Simulation summary

r2SCAN shifted to the HSE06 gap run on Ca2NPZn (space group P2_1/m) finished: refractive index at long wavelengths = 2.65, electronic permittivity = 7.01, refractive index at 589 nm = 2.95, birefringence at long wavelengths = 0.232, birefringence at 589 nm = 0.354, onset of direct absorption at 1 per μm = 2.42 eV
r2SCAN shifted to the HSE06 gap run on barium zinc plutonium oxide (Ba3ZnPu2O9) (space group P-3m1) finished: refractive index at long wavelengths = 2.13, electronic permittivity = 4.56, refractive index at 589 nm = 2.21, birefringence at long wavelengths = 0.032, birefringence at 589 nm = 0.038, Abbe number = 19
r2SCAN shifted to the HSE06 gap run on zinc hexafluorogermanate (space group R-3) finished: refractive index at long wavelengths = 1.46, electronic permittivity = 2.13, refractive index at 589 nm = 1.47, birefringence at long wavelengths = 0.001, birefringence at 589 nm = 0.001, Abbe number = 97
r2SCAN+U shifted to the HSE06 gap run on potassium manganese vanadium oxide (K2MnV4O12) (space group P2_1/c) finished: refractive index at long wavelengths = 1.96, electronic permittivity = 3.83, refractive index at 589 nm = 2.05, birefringence at long wavelengths = 0.092, birefringence at 589 nm = 0.102, onset of direct absorption at 1 per μm = 2.72 eV [measured: refractive index 1.925 (ronneburgite, single crystal, at 589 nm, least principal value)]
r2SCAN shifted to the HSE06 gap run on BaEuKO6W (space group F-43m) finished: refractive index at long wavelengths = 1.98, electronic permittivity = 3.91, refractive index at 589 nm = 2.03, Abbe number = 26, onset of direct absorption at 1 per μm = 3.55 eV, calculated onset above band gap = 0.20 eV
r2SCAN+U shifted to the HSE06 gap run on Sr2CoWO6 (space group P-1) finished: refractive index at long wavelengths = 2.15, electronic permittivity = 4.63, refractive index at 589 nm = 2.23, birefringence at long wavelengths = 0.012, birefringence at 589 nm = 0.013, Abbe number = 19
r2SCAN shifted to the HSE06 gap run on CsPaUO6 (space group Imma) finished: refractive index at long wavelengths = 1.93, electronic permittivity = 3.73, refractive index at 589 nm = 1.98, birefringence at long wavelengths = 0.006, birefringence at 589 nm = 0.003, Abbe number = 25
r2SCAN shifted to the HSE06 gap run on barium protactinium oxide (Ba2Pa2O7) (space group Imma) finished: refractive index at long wavelengths = 1.92, electronic permittivity = 3.69, refractive index at 589 nm = 1.95, birefringence at long wavelengths = 0.022, birefringence at 589 nm = 0.024, Abbe number = 41
r2SCAN shifted to the HSE06 gap run on barium erbium ruthenium oxide (Ba4ErRu3O12) (space group Cm) finished: refractive index at long wavelengths = 2.51, electronic permittivity = 6.30, refractive index at 589 nm = 3.41, birefringence at long wavelengths = 0.644, birefringence at 589 nm = 2.054, onset of direct absorption at 1 per μm = 1.73 eV
r2SCAN shifted to the HSE06 gap run on calcium silver zinc fluoride (CaAg2ZnF8) (space group P-1) finished: refractive index at long wavelengths = 1.68, electronic permittivity = 2.83, refractive index at 589 nm = 1.77, birefringence at long wavelengths = 0.239, birefringence at 589 nm = 0.347, Abbe number = 6.3
r2SCAN+U shifted to the HSE06 gap run on francium cobalt fluoride (Fr3CoF6) (space group P-1) finished: refractive index at long wavelengths = 1.58, electronic permittivity = 2.50, refractive index at 589 nm = 1.60, birefringence at long wavelengths = 0.018, birefringence at 589 nm = 0.020, Abbe number = 50
r2SCAN+U+rVV10 shifted to the HSE06 gap run on rubidium thallium manganese bromide (RbTlMnBr4) (space group P2_1/m) finished: refractive index at long wavelengths = 1.87, electronic permittivity = 3.48, refractive index at 589 nm = 1.92, birefringence at long wavelengths = 0.048, birefringence at 589 nm = 0.054, Abbe number = 24
r2SCAN+U+rVV10 shifted to the HSE06 gap run on rubidium lithium chromium bromide (Rb3LiCr2Br9) (space group P-3m1) finished: refractive index at long wavelengths = 2.91, electronic permittivity = 8.49, refractive index at 589 nm = 1.99, birefringence at long wavelengths = 1.562, birefringence at 589 nm = 1.177, onset of direct absorption at 1 per μm = 0.47 eV
r2SCAN shifted to the HSE06 gap run on Sr2PtHfO6 (space group C2/m) finished: refractive index at long wavelengths = 2.14, electronic permittivity = 4.59, refractive index at 589 nm = 2.20, birefringence at long wavelengths = 0.018, birefringence at 589 nm = 0.020, Abbe number = 27
r2SCAN shifted to the HSE06 gap run on copper(II) gallate (space group P4_122) finished: refractive index at long wavelengths = 1.94, electronic permittivity = 3.78, refractive index at 589 nm = 1.99, birefringence at long wavelengths = 0.131, birefringence at 589 nm = 0.156, Abbe number = 28
r2SCAN shifted to the HSE06 gap run on thallium indium aluminum fluoride (Tl2InAlF6) (space group R-3) finished: refractive index at long wavelengths = 1.88, electronic permittivity = 3.55, refractive index at 589 nm = 1.95, birefringence at long wavelengths = 0.117, birefringence at 589 nm = 0.155, Abbe number = 17
r2SCAN+rVV10 shifted to the HSE06 gap run on potassium plutonium selenide (KPuSe2) (space group R-3m) finished: refractive index at long wavelengths = 2.27, electronic permittivity = 5.17, refractive index at 589 nm = 2.47, birefringence at long wavelengths = 0.266, birefringence at 589 nm = 0.446, onset of direct absorption at 1 per μm = 2.39 eV
r2SCAN+rVV10 shifted to the HSE06 gap run on thallium manganese gallium selenide (Tl2MnGaSe4) (space group I-4) finished: refractive index at long wavelengths = 3.52, electronic permittivity = 12.4, refractive index at 589 nm = 3.00, birefringence at long wavelengths = 0.783, birefringence at 589 nm = 0.315, onset of direct absorption at 1 per μm = 0.80 eV
r2SCAN+U shifted to the HSE06 gap run on TmMnO3 (space group P63cm) finished: refractive index at long wavelengths = 2.07, electronic permittivity = 4.30, refractive index at 589 nm = 2.17, birefringence at long wavelengths = 0.104, birefringence at 589 nm = 0.071, onset of direct absorption at 1 per μm = 2.67 eV
r2SCAN shifted to the HSE06 gap run on Al3H6KO14S2 (space group R-3m) finished: refractive index at long wavelengths = 1.58, electronic permittivity = 2.51, refractive index at 589 nm = 1.59, birefringence at long wavelengths = 0.009, birefringence at 589 nm = 0.009, Abbe number = 95 [measured: size of the birefringence 0.02 (alunite, at 589 nm, uniaxial positive)]
r2SCAN+U shifted to the HSE06 gap run on lead magnesium cobalt fluoride (PbMgCoF6) (space group P-31c) finished: refractive index at long wavelengths = 1.57, electronic permittivity = 2.47, refractive index at 589 nm = 1.59, birefringence at long wavelengths = 0.001, birefringence at 589 nm = 0.001, Abbe number = 49
r2SCAN+U shifted to the HSE06 gap run on cesium actinium molybdenum oxide (CsAcMo2O7) (space group P4/mmm) finished: refractive index at long wavelengths = 2.21, electronic permittivity = 4.88, refractive index at 589 nm = 2.35, birefringence at long wavelengths = 0.040, birefringence at 589 nm = 0.025, onset of direct absorption at 1 per μm = 2.33 eV
r2SCAN+U shifted to the HSE06 gap run on Mg2TiTa2O8 (space group C2/c) finished: refractive index at long wavelengths = 2.17, electronic permittivity = 4.70, refractive index at 589 nm = 2.03, birefringence at long wavelengths = 0.036, birefringence at 589 nm = 0.415, onset of direct absorption at 1 per μm = 1.50 eV
r2SCAN+rVV10 shifted to the HSE06 gap run on C9H18N4O5 (space group P2_1) finished: refractive index at long wavelengths = 1.63, electronic permittivity = 2.66, refractive index at 589 nm = 1.65, birefringence at long wavelengths = 0.082, birefringence at 589 nm = 0.090, Abbe number = 44
r2SCAN+rVV10 shifted to the HSE06 gap run on C3H6N2O4 (space group P2_1/c) finished: refractive index at long wavelengths = 1.63, electronic permittivity = 2.64, refractive index at 589 nm = 1.65, birefringence at long wavelengths = 0.257, birefringence at 589 nm = 0.275, Abbe number = 43
r2SCAN shifted to the HSE06 gap run on NaAs (space group P21/c) finished: refractive index at long wavelengths = 2.95, electronic permittivity = 8.72, refractive index at 589 nm = 3.56, birefringence at long wavelengths = 0.384, birefringence at 589 nm = 0.475, onset of direct absorption at 1 per μm = 1.26 eV
r2SCAN shifted to the HSE06 gap run on F3N2PSr6 (space group C2/m) finished: refractive index at long wavelengths = 2.14, electronic permittivity = 4.60, refractive index at 589 nm = 2.40, birefringence at long wavelengths = 0.053, birefringence at 589 nm = 0.117, onset of direct absorption at 1 per μm = 2.21 eV
r2SCAN shifted to the HSE06 gap run on Ag3F6I2Os (space group C2/m) finished: refractive index at long wavelengths = 1.98, electronic permittivity = 3.94, refractive index at 589 nm = 2.19, birefringence at long wavelengths = 0.108, birefringence at 589 nm = 0.199, onset of direct absorption at 1 per μm = 2.03 eV
r2SCAN shifted to the HSE06 gap run on barium calcium tungsten nitride (BaCa2WN4) (space group Pbca) finished: refractive index at long wavelengths = 2.29, electronic permittivity = 5.24, refractive index at 589 nm = 2.40, birefringence at long wavelengths = 0.031, birefringence at 589 nm = 0.040, Abbe number = 16
r2SCAN shifted to the HSE06 gap run on Rb4P2Se6·4H2O (space group Pnnm) finished: refractive index at long wavelengths = 2.01, electronic permittivity = 4.02, refractive index at 589 nm = 2.10, birefringence at long wavelengths = 0.140, birefringence at 589 nm = 0.177, onset of direct absorption at 1 per μm = 3.23 eV
r2SCAN shifted to the HSE06 gap with spin–orbit coupling run on cesium lead titanium oxide (Cs2Pb2Ti2O7) (space group P-3m1) finished: refractive index at long wavelengths = 1.92, electronic permittivity = 3.70, refractive index at 589 nm = 1.98, birefringence at long wavelengths = 0.092, birefringence at 589 nm = 0.110, Abbe number = 22
r2SCAN+rVV10 shifted to the HSE06 gap run on GeSe4Tl4 (space group C2/c) finished: refractive index at long wavelengths = 3.13, electronic permittivity = 9.83, refractive index at 589 nm = 4.07, birefringence at long wavelengths = 0.137, birefringence at 589 nm = 0.471, onset of direct absorption at 1 per μm = 1.93 eV